Calculations on hafnium impurity atoms dissolved in MoP (No. 187) (rich limits set by the pure elements or spontaneous vacancies, ignoring other compounds) with r²SCAN (remark: this method missed its lab check; this route is in doubt) yield a Q (V_Mo mechanism, equilibrium, Mo-rich, from the most stable site) of 6.28 eV and a P-rich equilibrium activation enthalpy of diffusion via V_Mo, with its most stable site as the zero of energy of 4.87 eV.

Calculations on silicon impurity atoms dissolved in MoC (No. 187) (rich limits set by the pure elements or spontaneous vacancies, ignoring other compounds) with r²SCAN (remark: this method missed its lab check) yield a Q (V_Mo mechanism, equilibrium, Mo-rich, from the most stable site) of 9.54 eV, a Mo-rich equilibrium activation enthalpy of diffusion via V_C, with its most stable site as the zero of energy of 4.06 eV, a C-rich equilibrium activation enthalpy of diffusion via V_Mo, with its most stable site as the zero of energy of 8.26 eV and a Q (V_C mechanism, equilibrium, C-rich, from the most stable site) of 4.49 eV.

With optB86b-vdW on r²SCAN geometries, we obtain for rhodium impurity atoms dissolved in Mo3Si (No. 223) (rich limits set by the pure elements or spontaneous vacancies, ignoring other compounds) (remark: the same calculation in r2SCAN missed its lab check; this route is in doubt) a Q (V_Mo mechanism, equilibrium, Mo-rich, from the most stable site) of 4.91 eV and a Si-rich equilibrium activation enthalpy of diffusion via V_Mo, with its most stable site as the zero of energy of 3.79 eV.

With PBEsol on r²SCAN geometries, we obtain for cadmium impurity atoms dissolved in MoN (No. 62) (rich limits set by the pure elements or spontaneous vacancies, ignoring other compounds) (remark: the same calculation in r2SCAN missed its lab check; the perfect host can distort, which makes this less sure; this route is in doubt) a Q (V_Mo mechanism, equilibrium, Mo-rich, from the most stable site) of 3.85 eV and a N-rich equilibrium activation enthalpy of diffusion via V_Mo, with its most stable site as the zero of energy of 2.78 eV.